Q: What does r²SCAN give for the indium gallium antimonide InGa$_3$Sb$_4$ (I$\bar{4}$2m) (I$\bar{4}$2m ordered phase)?
A: The density is 5.545 g/cm³, the mean distance to the nearest neighbour is 2.682 Å, the lattice constant a is 6.245 Å and the lattice constant c is 24.91 Å.

Task: estimate the LDA result for Ca2BiTaO6 (I4/m).
Answer: density 6.904 g/cm³, mean distance to the nearest neighbour 2.094 Å, lattice constant a 5.707 Å, lattice constant c 8.360 Å and mean distance from the Ca site to its 4 nearest neighbours 2.463 Å